DFT results

compound & space group & case & method & result \\
\hline
Pb$_2$ZnO$_2$Br$_2$ & C2/m, No. 12 & - & r²SCAN+rVV10 & average bond length from Br to its 2 closest atoms 2.842 Å \\
InAsO$_2$ & R$\bar{3}$m, No. 166 & same cell size and shape as InScO$_2$ & LDA & electronic density of states near the Fermi level (within about 0.2 eV) 0.177 states/eV per atom; mean carrier speed at the Fermi energy 9.257 10⁵ m/s \\
KMgAgTe$_2$ & I$\bar{4}$m2, No. 119 & - & r²SCAN & ω$_{max}$(Γ) of the simulation cell 253.7 cm^-1 \\
RbHO & Cmc2$_1$, No. 36 & - & GW (G0W0@HSE06) & calculated band gap 6.75 eV \\
FeRhF$_6$ & R$\bar{3}$, No. 148 & - & PBEsol & incompressibility 34 GPa \\
V$_2$Mn & I4/mmm, No. 139 & - & r²SCAN & electronic density of states near the Fermi level (within about 0.2 eV) 0.454 states/eV per atom; mean carrier speed at the Fermi energy 5.130 10⁵ m/s \\
SrPdAuAg & I$\bar{4}$m2, No. 119 & - & r²SCAN & atomic volume 20.6 A^3/atom \\
TaNb3Se2 & P4mm & +1.5% biaxial strain in the (001) plane & vdW-DF3-opt2 & atomic volume 19.1 A^3/atom \\